Calculated properties

Compound & Symmetry & Case & Method & Remark & Formation enthalpy [eV atom⁻¹] \\
\hline
Ca$_{2}$AuGe$_{2}$ & C2/m & - & BEEF-vdW & doubtful: it includes the strain energy of another functional's geometry & -0.6 \\
Zr3MnAl3Si2 & P-62m & - & rMS-RPBEl & - & -0.6 \\
Li$_{2}$GeTe$_{3}$ & Cm & Cm order & DFT (PBEsol) & - & -0.4 \\
Fe$_{4}$CoRh & F$\bar{4}$3m & - & TPSS & doubtful: it includes the strain energy of another functional's geometry & 0.2 \\
BaSrHfS$_{4}$ & Cmcm & - & rev-vdW-DF2 & - & -2.1 \\
TiPt$_{3}$S$_{3}$Se$_{5}$ & P3m1 & - & MS0 & doubtful: it includes the strain energy of another functional's geometry & -0.5 \\
Pt$_{6}$InSb & P4/mmm & - & DFT (PBEsol) & - & -0.3 \\
Sr2ZnSb2 & Cmc21 & - & vdW-DF-cx & - & -0.9 \\
Co$_{5}$Hg & Cmmm & - & DFT (PBEsol) & - & 0.2 \\
TiWPd$_{2}$Si$_{2}$ & P2$_{1}$/m & - & PET-OMat-S (machine-learned potential) & - & -0.5 \\
C$_{7}$H$_{5}$Sb & Pc & - & DFT (r2SCAN) & doubtful: it includes the strain energy of another functional's geometry & 0.3 \\
Nb3Co4Ge4 & Immm & - & N12 & doubtful: it includes the strain energy of another functional's geometry & -0.6 \\
YSH & P$\bar{6}$m2 & - & SevenNet-l3i5 (machine-learned potential) & - & -1.5 \\
Y$_{2}$ZnIn & P4/mmm & - & RPA@r2SCAN & - & -0.5 \\
PdZn$_{2}$Al & P6$_{3}$/mmc & - & hybrid DFT (HSE06) & doubtful: it includes the strain energy of another functional's geometry & -0.5 \\
In$_{4}$AlNSb$_{4}$ & R3m & - & DFT (r2SCAN) & - & 0.1 \\
SrCa$_{2}$NP & P4/mmm & - & rSCAN & doubtful: it includes the strain energy of another functional's geometry & -1.1 \\
Pb$_{4}$Hg$_{4}$S$_{7}$Se & P3m1 & - & DFT (PBEsol) & - & -0.2 \\
Sr$_{2}$Ca$_{3}$Ni$_{2}$ & C2/m & - & PET-OMat-S (machine-learned potential) & - & 0.0 \\
RuAuF$_{6}$ & R$\bar{3}$m & - & SevenNet-0 (machine-learned potential) & - & -1.3 \\
K$_{2}$SrPbSi$_{2}$O$_{7}$ & P3 & - & WC & doubtful: it includes the strain energy of another functional's geometry & -2.4 \\
InAl$_{3}$N$_{3}$As & Cm & - & WC & - & -0.7 \\
GeSSe & I2$_{1}$2$_{1}$2$_{1}$ & - & DFT (r2SCAN) & - & -0.4 \\
Hf2ZrSe3Te3 & P3m1 & - & DFT (r2SCAN) & doubtful: it includes the strain energy of another functional's geometry & -1.3 \\